Calculated properties

Formula; Space group; Case; Theory; Remark; Result
Al7 Ga1 N8; Cm, monoclinic; interstitial B atom (Bᵢ), ordered alloy; HSE06; "a lower state may be missing; this method missed its lab check"; "max. stable charge state q 3 e; lower limit of the stable charge states -1 e"
the gas-phase dissociative electron attachment e⁻ + HfCl3(SMe) → HfCl3⁻ + SMe; -; -; B2GP-PLYP-D3(BJ)//ωB97X-D3(BJ); not checked against measurements; thermodynamic threshold (T = 0 K) 2.63 eV
O-site N in amorphous In-Ga mixed oxide ([In]:[Ga] = 1:5); -; O site, first coordination shell in the undefected structure: 2 Ga (1.83, 1.85 Å) + 1 In (2.13 Å); HSE06; "a learned potential made the glass; not checked against measurements, and a related check on crystals missed; one site in one model"; "reaction energy for filling the oxygen vacancy with ½N₂ (charge state 0 → -1, Fermi level at the CBM, negative if favorable) -0.56 eV; reaction energy for filling the oxygen vacancy with ½N₂ (charge state +2 → -1, Fermi level at the CBM, negative if favorable) -2.74 eV"
oxidation of Si(GeH₃)₂(OH)-SiH₃ (a cluster analogue of SiGe) at its Si-Si linkage by H₂O₂ in aqueous media; -; 3 additional explicit water molecules, 1 M etchant, stepwise oxidation, alternative to the lowest pathway found; LC-ωPBE-D3(BJ)/SMD//B3LYP-D4; this method missed its lab check; activation free energy at 25 °C (largest rise from the reactants or any earlier minimum) 142.1 kJ mol⁻¹
amorphous multicomponent oxide with In, Ga and Zn cations in a mole ratio of 5:1:6; -; "O atom (neighbours Zn at 2.03 Å (which has 4 O), In at 2.10 Å (5 O), In at 2.11 Å (6 O), In at 2.17 Å (6 O); 3.94 Å from the defect) at an O vacancy holding one H (charge -1; as H on metal; the missing O was bonded to 1 In and 3 Zn; nearest metals Zn at 1.6 Å, Zn at 1.8 Å, In at 2.0 Å, Zn at 2.2 Å and Zn at 3.1 Å)"; r2SCAN; "not checked against measurements; a learned potential made the glass; it may ionize in a larger cell; metals trap two of the electrons, and in HSE06 such forms are almost never as stable as charge +1; without the cell's charged background, about 0.2 eV higher per unit of positive charge; with the core hole its sign may differ"; "O 1s binding energy shift without final-state effects, relative to the O average in the defect-free film -0.20 eV; initial-state O 1s core-level shift (CLS) from the same atom's binding energy in the pristine structure -0.61 eV"
adsorbed HCl on the aluminum-terminated (001) surface of θ-phase CuAl₂ precovered by 13.7 oxygen atoms per square nanometer; -; supercell area of 1.46 nm²; rev-vdW-DF2; "this method missed its lab check on clean surfaces; the surface itself rearranges; the layer rearranges into a lower form than its reference; an adsorbed state may be short-lived; the layer has a lower arrangement that the search missed; may include a further rebuilding of the surface"; adsorption energy E_ads (negative = bound) 0.09 eV
pristine Ir(111); -; "Cl atom (bonded to 3 Ir of the surface; one of 2 alike) of reacted PCl3 (split into ClP (on Ir) and 2 × Cl (on Ir)), θ = 0.98 nm⁻²"; PBEsol ΔSCF on r²SCAN+rVV10 geometries; "not checked against measurements; other products may be lower"; Cl 2p3/2 binding energy plus the adsorbate-free surface's work function minus the 2p3/2 binding energy of Cl bonded to P in gaseous PCl₃ -1.97 eV
the gas-phase dissociation CF3OH → CF3O + H; -; parent molecule: trifluoromethanol; r²SCAN-D4//ωB97X-D3(BJ); not checked against measurements; dissociation energy at 0 K 4.81 eV
low quartz (silica); -; interstitial Ag atom (Agᵢ), charge +2, spin 1/2, about C2 symmetry, nucleus: Si with 4 O at 1.57 to 1.69 Å, 2.88 Å from the atom with the most spin, mean of 2 alike; PBEsol on HSE06 geometries; -; net unpaired spin inside the atomic Voronoi polyhedron -0.002 electrons
an isolated pair of neutral W and Au atoms; -; lowest electronic state found, relative to the separate atoms; scalar-relativistic ωB97M-V; "not checked against measurements; lacks spin-orbit coupling, which matters here"; "energy relative to the separated atoms at R = 1.8 Å 6.719 eV; energy relative to the separated atoms at R = 2 Å 1.080 eV; energy relative to the separated atoms at R = 2.2 Å -1.284 eV; energy relative to the separated atoms at R = 2.4 Å -2.115 eV"
an isolated pair of neutral Mg and Y atoms; -; lowest electronic state found, classical scattering by the repulsive part of the potential, by centre-of-mass energy; scalar-relativistic CCSD(T); "not checked against measurements; less sure, as one determinant describes the pair poorly"; "cross section for momentum transfer at an energy of 100 eV 3.80 Å²; cross section for momentum transfer at an energy of 300 eV 2.04 Å²; cross section for momentum transfer at an energy of 1000 eV 0.989 Å²; cross section for momentum transfer at an energy of 3000 eV 0.456 Å²"
sapphire (alumina); -; Sn incorporated on the Al sublattice (Sn_Al), charge state -1, free-carrier scattering neglected, defect concentration 1 × 10²⁰ cm⁻³, directionally averaged; PBEsol (partly with r²SCAN force constants) + T-matrix and Boltzmann transport; "the same calculation in r2SCAN missed its lab check on dopants that give free carriers; the defect's scattering is probably a little low; may not be converged in the phonon mesh"; "κL at 200 K 38.6 W/m·K; κL at 400 K 18.9 W/m·K; κL at 600 K 13.1 W/m·K"
wurtzite-type ZnO with lithium substituted on 4.17% and gallium on 4.17% of the cation sites; -; zero stress, one Zn₄₄Li₂Ga₂O₄₈ special quasirandom structure (SQS); HSE06; the same calculation in r2SCAN+rVV10 missed its lab check; "ordinary component of the high-frequency dielectric tensor, E ⊥ c 3.66; high-frequency dielectric constant parallel to the c axis 3.72"
Ti on Mo's site in free-standing monolayer 2H-MoSe2; -; -; rev-vdW-DF2; such values missed their lab check; "(1−/2−) thermodynamic transition level above the valence band edge 1.36 eV; (1−/2−) thermodynamic transition level below the conduction band edge 0.14 eV; ε(-1/-2) vs. vacuum -4.18 eV"
heterostructure of SiO₂ on 4H-SiC with (112̄0) substrate orientation; -; "O atom (bonded to 2 Si at 1.62 to 1.63 Å with an angle of 139°; 3.2 Å from the defect's centre; 3.5 Å into the amorphous SiO2 from the interface) at interstitial C (charge -1; spin moment 1 μB; 4.5 Å into the amorphous SiO2 from the interface) in a stack"; HSE06; one small model of the interface; O IAO charge (ground state) -0.92 e
hydrogen-passivated silicon (111) surface outside the reaction site; -; reaction Si2H6(g) → SiH3* + SiH3* (dissociative adsorption) at two neighbouring top atoms (bare Si and bare Si), 1.15 nm² supercell; transition-state theory on rev-vdW-DF2//r²SCAN+rVV10; r2SCAN+rVV10 missed its lab check on barriers; "log10 of the rate constant in s⁻¹ from the adsorbed state at 800 °C 9.4; log10 of the rate constant in s⁻¹ from the adsorbed state at 1000 °C 9.8"
amorphous multicomponent oxide with In, Ga and Zn cations in a mole ratio of 10:1:1; -; "O atom (bonded to 3 In and 1 Zn; 2.79 Å from the defect) at interstitial H (charge -1; as H on metal; nearest metals In at 1.9 Å, In at 1.9 Å, In at 2.4 Å, Zn at 2.7 Å and In at 3.0 Å)"; HSE06 on r²SCAN geometries; "such values missed their lab check; a learned potential made the glass; usually not the lowest form at this charge"; ¹⁷O quadrupolar coupling constant C_Q 1.67 MHz
gas-phase formation of Nb(SiH₃)F₄ and SiH₃F from NbF₅ and Si₂H₆ by silylation; -; -; ωB97M-V//ωB97X-D3(BJ); not checked against measurements; "enthalpy of reaction at 298 K 27.0 kJ mol⁻¹; Gibbs free energy of the products relative to the reactants at 100 °C and 1 bar 19.4 kJ mol⁻¹; Gibbs free energy of the products relative to the reactants at 200 °C and 1 bar 17.8 kJ mol⁻¹; Gibbs free energy of the products relative to the reactants at 300 °C and 1 bar 16.3 kJ mol⁻¹; Gibbs free energy of the products relative to the reactants at 400 °C and 1 bar 14.9 kJ mol⁻¹"
bare W(110); -; "tetrakis(tert-butoxo)hafnium adsorbed on a full inhibitor layer of 3-hexyne (bound by hexyne → C6H9* + ½ H2; 3.4 per nm²), less one molecule per cell,, 1.48 nm² cell"; transition-state theory on optB88-vdW//r²SCAN+rVV10; "not checked against measurements; its electronic state is in doubt; with estimated vibrations"; "Arrhenius parameter Ea of molecular desorption at 250 °C 1.26 eV; log10(k_des/s⁻¹) for molecular desorption at 150 °C 5.8; log10(k_des/s⁻¹) for molecular desorption at 250 °C 8.7; log10(k_des/s⁻¹) for molecular desorption at 350 °C 10.7"
freestanding ZrO₂ membrane with (110) faces and 4 cation layers, derived from the centrosymmetric Pbcn polymorph; -; 3 adsorbed H₂O per face per 39 Å² surface unit cell, indices based on a 5.0 × 5.6 × 5.2 Å unit cell; LDA on r²SCAN+rVV10 geometries; "not checked against measurements; the Pbcn crystal isn't quite a minimum; it may have no barrier to the lower form; some molecules are loosely bound and turn easily; sensitive to the arrangement of H; only metastable"; abs(E_vac(top face) − E_vac(bottom face)) 0.00 eV
free-standing 1T-SnS₂ monolayer with Bi at the S site; -; -; rev-vdW-DF2; not checked against measurements; E_f (q = 0) vs. solid Bi and α-S 2.08 eV
MoO₂Br₂* → MoOBr₂* + O* on Mo(110) precovered with 3.6 C₂H₅/nm²; -; supercell area of 1.12 nm²; RPBE//rev-vdW-DF2; the layer rearranges into a higher form than its reference, and a lower one may exist; "transition-state energy referenced to the vapour-phase reactant -2.41 eV; ETS(covered) − ETS(clean), both relative to the gas phase 0.56 eV"
RuCl₃ adsorbed on CsCl-type RuSi(110) with Ru/Si termination; -; -; detailed balance with unit sticking on rev-vdW-DF2; this method missed its lab check on binding energies; "log10(kd/s⁻¹) for desorption at 200 °C -26.3; log10(kd/s⁻¹) for desorption at 300 °C -18.4; log10(kd/s⁻¹) for desorption at 400 °C -12.9"
gas-phase reaction AsPh3 → AsPh2 + Ph; -; -; a collision-limit estimate on ωB97M-V//PBE0-D3(BJ); not checked against measurements; "maximum possible log10 k∞ at 200 °C, k∞ in s⁻¹ -13.6; maximum possible log10 k∞ at 300 °C, k∞ in s⁻¹ -7.6; maximum possible log10 k∞ at 400 °C, k∞ in s⁻¹ -3.4"